{"formula": "hydrogenated amorphous silicon carbide (a-SiC:H, 42 at.% H, Si40C44H60 cell)", "case": "reaction Si-Si + H2O → Si-OH + H-Si of one molecule with one Si-Si bond, at one 2.39 Å bond picked for a low transition state, with the attacked Si bonded to 2 C and 2 Si, and the leaving Si to 1 H, 2 C and 1 Si at angles of 98°, 116° and 116° to the bond", "xc": "transition-state theory on r2SCAN+rVV10", "remark": "not checked against measurements; the glass is a bond-switching model; no tunnelling or back reaction", "log10 of the prefactor in s⁻¹ (including the zero-point term, 900 °C)": 11.1}
{"formula": "In3AlAs4", "sg": "P-43m", "case": "zirconium-for-indium substitution, ordered alloy, under the most favorable growth conditions for the defect, Δμ_Zr = -2 eV and Δμ_In = 0 eV relative to the elemental phases", "xc": "r2SCAN+rVV10 with HSE06 band edges", "remark": "not checked against measurements", "formation energy with Fermi level at valence band top (charge +1) [eV]": 1.09, "formation energy with Fermi level in mid gap [eV]": 1.61}
{"formula": "amorphous InGaZnO4 (cooled at 270 K/ps)", "case": "O atom (neighbours Ga at 1.87 Å (which has 4 O), Zn at 1.95 Å (4 O), Zn at 1.95 Å (3 O), Zn at 2.22 Å (5 O); 3.2 Å from the defect) at an O vacancy (charge +1; the missing O was bonded to 1 In and 2 Zn; nearest metals Zn at 1.9 Å, Zn at 2.0 Å, In at 2.7 Å, Ga at 3.6 Å and Zn at 3.6 Å)", "xc": "HSE06 on r2SCAN geometries", "remark": "a learned potential made the glass; this form is never the stable one in HSE06", "net s spin on the atom (in its PAW sphere) [electrons]": 0.004, "net p spin on the atom (in its PAW sphere) [electrons]": 0.022}
{"formula": "gas-phase reaction Ga(OAc) → Ga + OAc", "xc": "ωB97M-V//PBE0-D3(BJ)", "remark": "not checked against measurements", "bond dissociation enthalpy at 298 K [kJ/mol]": 460.3, "Gibbs energy of reaction at 298 K and 1 bar [kJ/mol]": 423, "Gibbs energy of reaction at 500 K and 1 bar [kJ/mol]": 397, "Gibbs energy of reaction at 700 K and 1 bar [kJ/mol]": 371}
{"formula": "gas-phase reaction TiI4 → TiI3 + I", "xc": "rev-vdW-DF2//PBE0-D3(BJ)", "remark": "not checked against measurements", "reaction enthalpy at 298 K [kJ/mol]": 278.6}
{"formula": "antipolar Pbca-ZrO2 with 12.5% of the host cations replaced by antimony and 3.12% of the oxygen sites left vacant to compensate", "case": "zero stress, one Zr28Sb4O62 special quasirandom structure (SQS)", "xc": "r2SCAN+rVV10", "remark": "not checked against measurements", "energy relative to the polar Pca21 phase [meV per formula unit]": 17.7}
{"formula": "beta-Si3N4", "sg": "P63/m", "case": "hydrogen in an interstitial position next to a silicon vacancy, in the q = -3 charge state", "xc": "DFT (r2SCAN)", "remark": "such values missed their lab check", "initial-state N 1s binding-energy shift from the perfect crystal (one atom 1.4 Å from the defect's centre) [eV]": -2.00, "initial-state N 1s binding-energy shift from the perfect crystal (mean over 2 atoms 2.0 Å from the defect's centre, the lower in value of 2 sorts there) [eV]": -3.87, "initial-state N 1s binding-energy shift from the perfect crystal (one atom 2.0 Å from the defect's centre, the higher in value of 2 sorts there) [eV]": -3.66, "initial-state N 1s binding-energy shift from the perfect crystal (one atom 3.0 Å from the defect's centre) [eV]": -1.45, "initial-state N 1s binding-energy shift from the perfect crystal (mean over 2 atoms 3.2 Å from the defect's centre) [eV]": -1.45}
{"formula": "gaseous SnH", "case": "name: tin monohydride", "xc": "CCSD(T)//ωB97X-D3(BJ)", "remark": "not checked against measurements", "vertical ionization energy [eV]": 7.30, "adiabatic ionization energy [eV]": 7.30, "vertical electron affinity [eV]": 1.15, "adiabatic electron affinity [eV]": 1.17, "anion vertical detachment energy [eV]": 1.16}
{"formula": "aqueous cleavage of the B-N bond of B(NH2)(OH)-NHB(NH2)2 (a cluster model of boron nitride) by acid hydrolysis with H3O⁺", "case": "associative attack at 1 molar etchant, with 3 more water molecules included explicitly", "xc": "PBE0-D3(BJ)/SMD//B3LYP-D4", "remark": "this method missed its lab check; the change with temperature is unreliable; probably overstates the barrier, as another protonated group would leave first", "log10 of the Eyring rate per bond in s⁻¹ (80 °C, 1 mol/L of etchant)": 7.0, "log10 of the Eyring rate per bond in s⁻¹ (160 °C, 1 mol/L of etchant)": 7.7}
{"formula": "Mo(110)/amorphous Al2O3/Mo(110) with an excess of 6.2 O atoms nm⁻²", "case": "O atom (bonded to 3 Al at 1.77 to 1.87 Å; 4.7 Å into the amorphous Al2O3 from the electrode's outer plane) in a stack", "xc": "PBEsol ΔSCF on r2SCAN geometries", "remark": "atoms' shifts narrowly missed their lab check; one small model of the interface; the stack has a lower, rebuilt form; the oxide's binding energies are probably too high", "core-level O 1s binding energy (from the Fermi level, calibrated to one measured line) [eV]": 532.01}
{"formula": "the reaction N2* → 2 N* on Rh(111) precovered with 7.9 NH per nm²", "case": "1.01 nm² cell", "xc": "rev-vdW-DF2", "remark": "the layer rearranges into a higher form than its reference, and a lower one may exist", "N-N distance in the transition state (breaking bond) [Å]": 1.85, "magnitude of the transition state's imaginary frequency (rigid slab) [cm-1]": 547, "net Bader charge on the adsorbate in the transition state [e]": -1.08, "zero-point correction to the forward barrier [eV]": -0.07}
{"formula": "transition state of the gas-phase reaction Ru(tmm)(CO)2 + C6H5OH → RuH(OC6H5)(tmm)(CO)2", "case": "singlet path; second reactant: a molecular model of a phenolic hydroxyl; surface modeled: an oxidised carbon mask, or a resist; tmm: trimethylenemethane", "xc": "ωB97X-D3(BJ)", "magnitude of the imaginary frequency [cm-1]": 861, "C-H distance (additional bond between the two reactants) [Å]": 1.92, "C-H Mayer bond order (additional bond between the two reactants)": 0.14, "total Hirshfeld charge on the first reactant's atoms [e]": 0.27}
{"formula": "bare α-Al2O3(0001)", "case": "surface O atom (bonded to 3 Al, and to Zn of the adsorbate; 0.1 Å below the adsorbate-free surface's top heavy atom; one of 2 alike) beside reacted ZnMe2 (split into CH3Zn (on O) and CH3 (on Al)), coverage 0.73 per nm²", "xc": "r2SCAN on r2SCAN+rVV10 geometries", "remark": "other products may be lower", "Bader charge of O (ground state) [e]": -1.60, "Bader charge of O (with the core hole, counting its charge) [e]": -0.94}
{"formula": "antipolar orthorhombic (Pbca) ZrO2 with Si on 6.25% of the cation sites", "case": "clamped to the polar phase's (001) plane at +1% biaxial strain, in its own lowest orientation, one quasi-random Zr30Si2O64 cell", "xc": "r2SCAN+rVV10", "mean Bader charge of Si [e]": 3.27, "mean Bader charge of Zr [e]": 2.69, "mean Bader charge of O [e]": -1.36}
{"formula": "ferroelectric LiNbO3", "sg": "R3c", "case": "Ru on Li's site", "xc": "DD-RSH-CAM", "remark": "less sure for a partly filled d or f shell; a charge may not be stable", "transition level above valence band (+5/+4) [eV]": 1.21, "transition level below conduction band (+5/+4) [eV]": 5.08}
{"formula": "zinc blende SiGe", "case": "silicon vacancy next to a gallium-for-silicon substitution, ordered alloy, total magnetic moment 0 μB for q = -1 and 1 μB for q = -2", "xc": "hybrid DFT (HSE06)", "remark": "the same atoms are lower as another defect; the spin is unsure; the pair isn't bound at some charges; such values missed their lab check", "emission width at 0 K (electron capture at charge -1) [eV]": 0.10, "emission width at 0 K (hole capture at charge -2) [eV]": 0.08}
{"formula": "HfZrO4", "sg": "Pc", "case": "Al on Zr's site next to a vacancy of O, polar orthorhombic phase, Hf and Zr in alternate (001) planes, charge -1, on the O site with 2 Hf at 2.12 to 2.24 Å and 2 Zr at 2.15 to 2.26 Å, atom: Al with 6 O at 1.90 to 2.13 Å, part of the defect", "xc": "r2SCAN ΔSCF", "remark": "such values missed their lab check, which had only other elements", "core-level Al 2p binding-energy shift (relative to Al on Hf's site at charge -1) [eV]": -0.25, "initial-state part of the Al 2p shift (relative to Al on Hf's site at charge -1) [eV]": -0.27, "final-state (screening) part of the Al 2p shift (relative to Al on Hf's site at charge -1) [eV]": 0.02}
{"formula": "diamond cubic Si", "sg": "Fd-3m", "case": "Sb on Si's site next to interstitial N, charge +1, spin 1/2, about Cs symmetry", "xc": "hybrid DFT (HSE06)", "remark": "sensitive to the k-mesh", "net spin on all the N atoms [electrons]": 0.02, "net spin on all the Sb atoms [electrons]": 0.04, "net spin on all the Si atoms [electrons]": 0.93}
{"formula": "α-quartz SiO2", "sg": "P3221", "case": "carbon in an interstitial position, charge +1, spin 1/2, about C1 symmetry, nucleus: O with 1 C at 1.17 Å, part of the defect and with the most spin", "xc": "r2SCAN on HSE06 geometries", "remark": "a lower, rearranged state exists; in a test radical the isotropic part was over 25% off the all-electron value", "isotropic ¹⁷O hyperfine coupling a [MHz]": -44.2, "axial ¹⁷O hyperfine coupling b (A∥ = a + 2b) [MHz]": -74.4}
{"formula": "aqueous cleavage of the Si-O bond of Si(OSiH3)2(OH)-OSiH3 (a cluster model of SiO2) by water (helped by acetic acid)", "case": "associative attack at 1 molar etchant, with 3 more water molecules included explicitly", "xc": "PBE0-D3(BJ)/SMD//B3LYP-D4", "remark": "this method missed its lab check; the change with temperature is unreliable", "log10 of the Eyring rate per bond in s⁻¹ (80 °C, 1 mol/L of etchant)": -0.8}
{"formula": "amorphous mixed oxide of indium, gallium and zinc in the atomic proportions 1:4:1", "case": "Ga atom (bonded to 4 O; 2.00 Å from the defect) at an O vacancy (charge +2; the missing O was bonded to 3 Ga; nearest metals Ga at 2.0 Å, Ga at 2.1 Å, Ga at 2.2 Å, Ga at 2.9 Å and Ga at 3.5 Å)", "xc": "DFT (r2SCAN)", "remark": "such values missed their lab check; a learned potential made the glass; includes a lasting rearrangement of the glass", "quadrupole coupling C_Q of ⁷¹Ga [MHz]": 25.5, "field-gradient asymmetry η": 0.67}
{"formula": "loss of one H atom from adsorbed CHCHCCHO to the Ir(111) surface, leaving CHCHCCO* and H*", "xc": "harmonic transition-state theory on rev-vdW-DF2", "remark": "this method missed its lab check on barriers", "log10 of the forward rate constant in s⁻¹ (200 °C)": 7.8, "log10 of the forward rate constant in s⁻¹ (300 °C)": 8.9, "log10 of the forward rate constant in s⁻¹ (400 °C)": 9.7, "log10 of the backward rate constant in s⁻¹ (300 °C, per site at unit coverages)": 6.5}
{"formula": "B segregant at the Ti-terminated Ir(111)/TiN(111) coincidence interface", "case": "one solute per 1.02 nm² of interface, lattice-matched at 16:13 surface cells with a 13.9° twist, mismatch strain of 0.8% and 0.8% taken up by TiN", "xc": "DFT (r2SCAN)", "remark": "this method missed its lab check; an idealized interface, with no sites tried inside the TiN; the conductor would break within itself first", "Rice-Wang change in the work of separation per solute atom (negative if embrittling) (solute on the Ir fracture surface) [eV]": -0.55, "change in the work of separation per area (solute on the Ir fracture surface) [J/m²]": -0.09}
{"formula": "loss of F⁻ from gaseous MoHF2⁻ to give MoHF", "xc": "ωB97M-V//ωB97X-D3(BJ)", "remark": "not checked against measurements", "dissociation energy at 0 K [eV]": 3.36}